First-principles data

Q: What does r²SCAN give for an additional copper atom in the amorphous TiB₂ matrix (optimized from starting points in the largest free-volume pockets, avg. over sites) (remark: not checked against measurements; a learned potential made the glass; the glass settled further at some sites)?
A: The incorporation energy with respect to bulk Cu is 0.00 eV.

Q: What does r²SCAN give for an O atom (of a hydroxyl; neighbours In at 2.13 Å (which has 5 O), In at 2.16 Å (6 O); H at 0.973 Å; 0.97 Å from the defect) at interstitial H (charge +1; as a hydroxyl; nearest metals In at 2.6 Å, In at 2.7 Å, Ga at 2.9 Å, In at 3.0 Å and Ga at 3.1 Å) in amorphous oxide with a metal composition of In:Ga:Zn = 3:1:2 (remark: such values missed their lab check; a learned potential made the glass)?
A: The ¹⁷O quadrupolar coupling constant C_Q is -6.27 MHz and the EFG asymmetry parameter η is 0.53.